Compound & Method & Remark & Harmonic free energy of adsorption at 10 Pa (200 °C) [eV] & Harmonic free energy of adsorption at 10 Pa (300 °C) [eV] & Harmonic free energy of adsorption at 10 Pa (400 °C) [eV] \\
\hline
HN(CH3)2 adsorbed on Al/Sc-terminated Al3Sc(111) & rev-vdW-DF2 & this method missed its lab check on binding energies & 0.11 & 0.36 & 0.60 \\